Computed values

Crystal, Symmetry, Method, Result, lab value
NaZn4Sb3, P63/mmc, r²SCAN, mass density 5.44 g/cm^3; energy above the convex hull of competing phases 7 meV per atom; E_coh per atom 2.01 eV/atom; electronic DOS g(E_F) 0.041 per eV per atom, -
KMnSbO4, P4/nmm, r2SCAN+U, mass density 4.81 g/cm^3; energy above the convex hull of competing phases 84 meV per atom, -
Ga3Al3O6N2, R-3m, r²SCAN, mass density 5.05 g/cm^3; E_coh per atom 5.47 eV/atom, -
CsCu3O2, P-3m1, r²SCAN, mass density 4.68 g/cm^3; energy above the convex hull of competing phases -15 meV per atom; E_coh per atom 3.83 eV/atom, -
Sr(OH)2·2H2O, Aea2, r2SCAN+rVV10, mass density 2.52 g/cm^3; energy above the convex hull of competing phases 75 meV per atom; E_coh per atom 3.93 eV/atom, -
K3ZnH5, I4/mcm, r²SCAN, mass density 2.01 g/cm^3; energy above the convex hull of competing phases -1 meV per atom; E_coh per atom 2.06 eV/atom, -
CaNi(CN)2, R3m, r2SCAN+rVV10, mass density 3.23 g/cm^3; E_coh per atom 5.58 eV/atom; electronic DOS g(E_F) 0.225 per eV per atom, -
manganese bismuth telluride (Bi2MnTe4), R-3m, r2SCAN+rVV10, mass density 7.30 g/cm^3; energy above the convex hull of competing phases 12 meV per atom; E_coh per atom 2.99 eV/atom, -
Cu2BeAl2S5, C222, PBE, mass density 3.26 g/cm^3; energy above the convex hull of competing phases 27 meV per atom; E_coh per atom 4.13 eV/atom, -
Cd(OH)2·H2O, Cm, r2SCAN+D4, mass density 3.89 g/cm^3; energy above the convex hull of competing phases 32 meV per atom, -
LiPd3NbTe4, P-43m, PBE, mass density 6.35 g/cm^3; energy above the convex hull of competing phases 79 meV per atom; E_coh per atom 3.70 eV/atom; electronic DOS g(E_F) 1.40 per eV per atom, -
copper(II) stannate (CuSnO3), P-1, r²SCAN, mass density 6.54 g/cm^3; energy above the convex hull of competing phases 118 meV per atom; E_coh per atom 4.44 eV/atom, -
YB2C2, P4/mbm, PBE, mass density 4.37 g/cm^3; energy above the convex hull of competing phases -21 meV per atom; E_coh per atom 6.93 eV/atom; electronic DOS g(E_F) 0.19 per eV per atom, -
GdPt2Ga5, Immm, r²SCAN, mass density 10.37 g/cm^3; energy above the convex hull of competing phases 69 meV per atom; E_coh per atom 4.39 eV/atom; electronic DOS g(E_F) 0.28 per eV per atom, -
LuPb3, Pmma, r²SCAN, mass density 11.39 g/cm^3; energy above the convex hull of competing phases 51 meV per atom; E_coh per atom 3.41 eV/atom; electronic DOS g(E_F) 0.43 per eV per atom, -
Ni4B3, C2/c, r²SCAN, mass density 7.60 g/cm^3; energy above the convex hull of competing phases -16 meV per atom; E_coh per atom 5.59 eV/atom; electronic DOS g(E_F) 0.39 per eV per atom, "density = 7.43 g/cm³ (monoclinic, theoretical density)"